Computed values

| Crystal | System | Functional | Remark | Infrared intensity (per cell, field normal to the surface) [km/mol] |
|---|---|---|---|---|
| α-cristobalite SiO2(101) with 4.9 single silanols per nm² | band of the O-H stretch of hydrogen-bonded OH bonded to Si (one mode per cell) at the reacting site after the step Hf-O-H* + Ti(OMe)4 → Hf-O-Ti(OMe)3* + MeOH (earlier: HfCl4 binds at O-H and loses Cl as HCl, then H2O replaces the grafted group's Cl with OH, releasing HCl (three times)), 1.6 nm² cell | r2SCAN+rVV10 | not checked against measurements; the product may have lower forms | 370 |
| OH-terminated amorphous InGaZnO4 (6.9 OH nm⁻²) | band of the O-H stretch of hydrogen-bonded OH bonded to Ga and In (the higher in wavenumber of 2 such; one mode per cell) at the reacting site after the step O-H* + MoO2Cl2 → O-MoO2Cl* + HCl, 1.2 nm² surface cell | r2SCAN+rVV10 | not checked against measurements; one small patch, and a learned potential made the glass; the product may have lower forms | 82 |
| otherwise H-covered Si(110) | band of the antisymmetric Ge-H stretch of GeH3 bonded to Si (one mode per cell) at the reacting site after the step Ge2H6(g) → GeH3* + GeH3* (at two bonded surface atoms (bare Si and bare Ge)), 1.3 nm² cell | DFT-PBEsol | not checked against measurements; the product may have lower forms | 4.0 |
| β-Si3N4(0001) with 6.0 NH2 and 6.0 NH per nm² | band of the scissor of NH2 bonded to Si (mixed with the scissor of NH2 bonded to Hf and Si; one mode per cell) at the reacting site after the step N-H* + N-HfCl3* → (N)2HfCl2* + HCl (earlier: HfCl4 binds at N-H and loses Cl as HCl), 1.5 nm² cell | rev-vdW-DF2 | not checked against measurements; the product may have lower forms | 3.4 |